Simulation summary

At the r2SCAN level, HfCo2P2 (space group I4/mmm) shows an optical reflectivity R at 450 nm of 47 %, an optical reflectivity R at 550 nm of 47 %, an optical reflectivity R at 633 nm of 53 % and an optical reflectivity R at 650 nm of 54 %.
At the r2SCAN level, orthorhombic RuCuAl2 (space group No. 67) shows an optical reflectivity R at 450 nm of 42 %, an optical reflectivity R at 550 nm of 42 %, an optical reflectivity R at 633 nm of 43 % and an optical reflectivity R at 650 nm of 43 %.